First-principles data

Q: What does HISS give for extra Ga atom at an interstitial site near the amorphous Al2O3/amorphous InGa3Zn2O8 interface (1.8 Å into the amorphous InGa3Zn2O8 from interface 1, bonded to 4 O at charge +3, bonded to 3 O + 1 Zn at charge +1) (remark: one site in one model; a metastable level in HSE06; includes a wider rearrangement of the stack; not converged with the cell's size; the same calculation in HSE06 missed its lab check)?
A: The (+2/+1) charge transition level above the a-InGa3Zn2O8 VBM is 2.80 eV.